Calculated properties

GaN(10-10) with full NH2 coverage of the surface Ga sites and full H coverage of the surface N sites (one per site), reaction N-GaMe2* + NH3 → N-GaMe(NH2)* + CH4 (co-reactant's ligand exchange; following N-H* + GaMe3 → N-GaMe2* + CH4; the grafted Ga is bonded to one N and one NH2 of the surface), 0.99 nm² cell; r2SCAN+rVV10; length of the new Ga-N bond in the product: 1.86 Å; length of the new H-N bond in the product: 1.04 Å